DFT results

V_O with 2 added H near the a-ZrO<sub>2</sub>/a-SiO<sub>2</sub> interface, a-ZrO<sub>2</sub> side of interface 1, d = 0.3 Å; HSE06 (remark: one site in one model; this method missed its lab check); thermodynamic transition level ε(+2/0) relative to the valence band maximum of amorphous ZrO<sub>2</sub>: 3.15 eV